Calculations on Cu4Rh2Sr [I4/mmm, tetragonal] with r2SCAN yield a reflectance at a wavelength of 450 nm of 53 %, a reflectance at a wavelength of 550 nm of 55 %, a reflectance at a wavelength of 633 nm of 57 % and a reflectance at a wavelength of 650 nm of 58 %.
With r2SCAN, we obtain for AlCuCoHf [P-3m1, trigonal] a relative change in magnetic moment per unit volumetric strain, (dM/M)/(dV/V) of 4.01 and a B of 141 GPa.
Calculations on BiNi2SrSb [P2_1/m, monoclinic] with r2SCAN yield a density of electronic states at ε_F of 0.55 per eV per atom.
Calculations on Au2SrF8 [I-4, tetragonal] with r2SCAN yield a bulk-to-shear modulus ratio of 3.12, a longitudinal sound velocity of 2.50 km/s, a transverse sound velocity of 1.19 km/s, a Debye sound velocity v_D of 1.33 km/s, a θ_D of 160 K and a minimum phonon thermal conductivity of 0.44 W/m-K.
Calculations on AlZn3Cu4 [I4/mmm, tetragonal] with r2SCAN yield a bulk modulus B of 135 GPa.
With r2SCAN, we obtain for Zr4CuZn [P4/mmm] (remark: metallic, and in good metals electrons carry most of the heat) a bulk-to-shear modulus ratio of 2.49, a longitudinal sound velocity of 4.92 km/s, a transverse sound velocity of 2.52 km/s, a Debye sound velocity v_D of 2.82 km/s, a θ_D of 310 K and a minimum phonon thermal conductivity of 0.76 W/m-K.
With r²SCAN+U, we obtain for NpCdLi2F8 [I-4, tetragonal] a mean Bader charge on lithium atoms of 0.92 e, a mean Bader charge on cadmium atoms of 1.55 e, a mean Bader charge on neptunium atoms of 2.87 e and a mean Bader charge on fluorine atoms of -0.78 e.
Calculations on AuPd5P2 [Immm, orthorhombic] with r2SCAN yield a bulk resistivity times mean free path along the axis where the product is largest of 18.8 ×10⁻¹⁶ Ω m².